| compound | symmetry | case | method | remark | result |
|---|---|---|---|---|---|
| β-Si3N4 | P63/m | interstitial Si, charge -2, Cs symmetry | r2SCAN | - | shortest Si–N bond length at the defect 2.204 Å; net μ_spin 0 Bohr magnetons |
| amorphous SiO2 with 4.1 OH per nm² | - | Si atom (in a molecule with no bond to the surface; bonded to N and 3 C) of intact adsorbed trimethyl(pyrrolidino)silane, coverage 0.69 per nm² | r2SCAN+rVV10 | one small patch, and a learned potential made the glass; the surface is metastable, as it has a lower form; at best metastable, as a reacted form is lower | d_Si-N 1.77 Å; smallest bond length d(Si–C) 1.86 Å; distance from Si to its farthest bonded C neighbor 1.87 Å; height above the topmost non-hydrogen atom of the adsorbate-free surface 2.3 Å |